Computed values

compound	space group	system	functional	remark	result
Mg3Ga	Pm-3m	(311)-oriented surface, 11.7 Å thin film	LDA	-	vacuum work function 3.4 eV
Ta8Pt	Fmmm	(001)-oriented surface, 20.5 Å thin film	PBEsol	-	γ_surf 3.0 J/m^2
Bi5SbSe2Te7	Cm	-	HISS	-	computed Eg 0.7 eV
MgHfSn2	R-3m	(11-20) surface, 8.3 Å film	r2SCAN	-	γ_surf 0.9 J/m^2
La2AgIn3	P3m1	(11-20) surface, 4.9 Å film	LDA	-	vacuum work function 3.9 eV
Ag3GaBi3S8	R-3m	neutral silver interstitial (Ag_i), 30 atoms/cell	r2SCAN-L	-	average DOS within approximately ±0.4 eV of the Fermi level 0.237 states/eV per atom
FeIr3	Pm-3m	bismuth substitutional on iron (Bi_Fe), site fraction 1/8	HSE06	doubtful: it includes the strain energy of another functional's geometry	energy of substitution 1.3 eV
Pd10ZnAg	C2/m	-	r2SCAN	-	formation energy -0.1 eV/atom
VHf2NbC4	C2/m	(010)-oriented surface, 4.7 Å thin film	HSE06	-	vacuum work function 3.8 eV
CrAu8	I4/mmm	platinum substitutional on gold (Pt_Au) (next to 10 Au and 2 Cr), site fraction 1/24	PBEsol	-	energy of substitution -0.1 eV
LaH2Cl	-	sheet	r2SCAN	-	EA 3.8 eV
PdPtGe	I-4m2	(100) surface, 4.0 Å film	r2SCAN	-	γ_surf 1.3 J/m^2